| crystal | space group | case | measured | functional | remark | result |
|---|---|---|---|---|---|---|
| CaY | Pm-3m | - | - | vdW-DF-cx | - | volume 34.1 Å³/atom |
| CuAu-ordered GaAs0.5Sb0.5 | - | cell parameters taken from Al2AsSb | unstrained GaAs0.5Sb0.5 (alloy, F-43m): band gap 0.81 eV | hybrid DFT (HSE06) | - | calculated smallest direct gap 0.369 eV |
| cubic ReO3 | - | - | - | optB88-vdW | doubtful | density of states within about 0.2 eV of the Fermi level 0.222 states/eV per atom |
| BaSrSb4O12 | P2/m | - | - | vdW-DF2 | doubtful | hole mass (harmonic mean over directions) 4.629 m_e |
| LiFeS2O8 | C2/m | +1.5% biaxial (100) strain at constant perpendicular cell length | - | DFT (PBEsol) | - | mean distance to the nearest neighbour 1.559 Å; shortest distance from S to its first shell of neighbours 1.449 Å; longest distance from S to its first shell of neighbours 1.507 Å |
| ScCu2InO4 | C2/m | -0.75% uniaxial strain along [001] | - | DFT (r2SCAN) | - | energy relative to the unstrained cell 0.393 meV/atom; uniaxial stress, positive in tension -1.076 GPa |
| PtSe2 | Pa-3 | - | - | DFT (PBEsol) | - | density of states within about 0.4 eV of the Fermi level 0.589 states/eV per atom |
| BaPbZr2O6 | Pmm2 | +3% biaxial strain in the (001) plane | - | DFT-LDA | doubtful | mean electron effective mass 0.71 m_e |